First-principles data

titanite-type CaSi2O5 / DFT (PBEsol) (remark: doubtful) / hole effective mass (harmonic mean over directions) 2.408 mₑ
C8H26Al2N4 (space group P-1, #2), under 4.5 GPa pressure / DFT (LDA) / hole effective mass (harmonic mean over directions) 3.073 mₑ
MgCdZnSnS4 (space group I-4, #82) / DFT (PBEsol) / hole effective mass (harmonic mean over directions) 0.694 mₑ
GaBP2 (space group P-4m2) / TASK / hole effective mass (harmonic mean over directions) 0.231 mₑ
Ba5SrTi4O14 (space group Amm2), at 1.5 GPa / r2SCAN-L (remark: doubtful) / hole effective mass (harmonic mean over directions) 1.478 mₑ
Pb3S2Br2 (space group C2/m, #12) / DFT (r2SCAN) / hole effective mass (harmonic mean over directions) 0.396 mₑ
Sr3Ca3HfO8 (space group C2/m), +2% uniaxial strain along [001], other dimensions held / DFT (r2SCAN) (remark: doubtful) / hole effective mass (harmonic mean over directions) 1.237 mₑ
Rb2MgCdF6 (space group Fm-3m), +1% biaxial strain in the (001) plane / DFT (r2SCAN) (remark: doubtful: two programs disagree under PBEsol) / hole effective mass (harmonic mean over directions) 9.078 mₑ
BaLu2O4 (space group Fd-3m, #227) / DFT (r2SCAN) / hole effective mass (harmonic mean over directions) 1.428 mₑ
Pb4SSe2Te (space group Imma), Imma order with 62% unlike pairs / HLE16 / hole effective mass (harmonic mean over directions) 0.189 mₑ
fergusonite LuNbO4 (space group C2/c, #15) / DFT (r2SCAN) / hole effective mass (harmonic mean over directions) 1.834 mₑ / Voigt–Reuss–Hill shear modulus 65.17 GPa / Young's modulus (Voigt–Reuss–Hill average) 172.5 GPa / ν (Hill average) 0.323 / vL (polycrystal) 5.676 km s⁻¹
TlHF2 (space group P6_3/mmc, #194) / mBJ / hole effective mass (harmonic mean over directions) 3.759 mₑ
Pb3CdSnTe5 (space group R3m, #160), +0.8% (0001) biaxial strain / DFT (r2SCAN) / hole effective mass (harmonic mean over directions) 0.199 mₑ / strain energy Es 0.823 meV per atom / average of the two in-plane principal stresses (tension taken as positive) 0.522 GPa
In2AlGaSe6 (space group R3m, #160), [11-20] axis strained uniaxially by -1.5% / r2SCAN+D3(BJ) / hole effective mass (harmonic mean over directions) 0.682 mₑ / strain energy Es 1.613 meV per atom / axial stress under uniaxial loading (tensile positive) -1.337 GPa
ordered Sr0.5Ca0.5O (space group R-3m, #166), -1% (0001) biaxial strain / DFT (PBEsol) / hole effective mass (harmonic mean over directions) 0.804 mₑ / strain energy Es 2.188 meV per atom / average of the two in-plane principal stresses (tension taken as positive) -2.149 GPa
RbCrSe2 (space group C2/c, #15) / DFT (r2SCAN) / hole effective mass (harmonic mean over directions) 1.728 mₑ / largest single-site spin moment (m_max) 2.318 Bohr magnetons